Computed values

- atomic Cl adsorbed on Mo(110), with half a layer of O in threefold hollows (2×1), coverage 0.89 per nm²: rev-vdW-DF2 minimum Cl-Mo distance between adsorbate Cl and surface Mo 2.47 Å
- SiHCl2 surface species on tetragonal MoSi2(110) with Mo and Si in the outermost layer: rev-vdW-DF2 nearest surface Mo distance from adsorbate Cl 2.67 Å, nearest surface Mo distance from adsorbate Si 2.52 Å, shortest Si-Si bond length at the adsorbate/surface interface 2.72 Å, d_Cl–Si of the adsorbed species 2.33 Å, d_Si–H of the adsorbed species 1.50 Å